Simulation summary

BLYP gives Sc₄Ag₂MgAl (R3̄m) (+0.75% uniaxial strain along [11-20]) a density of electronic states g(E) within roughly 0.2 eV on either side of the Fermi level of 1.148 states/eV per atom.

LDA gives MgAg3 (Pmmn) a density of electronic states g(E) within roughly 0.2 eV on either side of the Fermi level of 0.272 states/eV per atom.